| crystal | system | functional | remark | XPS chemical shift ΔE<sub>b</sub> of the In 3d level relative to its mean in the defect-free film [eV] |
|---|---|---|---|---|
| amorphous indium zinc oxide with an atomic In:Zn ratio of 2:1 | In atom (neighbours O at 2.04, 2.05, 2.15, 2.31 and 2.34 Å; nearest metal In at 3.32 Å; 2.58 Å from the defect) at interstitial H (charge +1; as a hydroxyl; nearest metals In at 2.6 Å, In at 2.7 Å, In at 2.8 Å, In at 2.9 Å and In at 3.0 Å) | r²SCAN ΔSCF | not checked against measurements; a learned potential made the glass; without the cell's charged background, about 0.2 eV higher per unit of positive charge | 0.42 |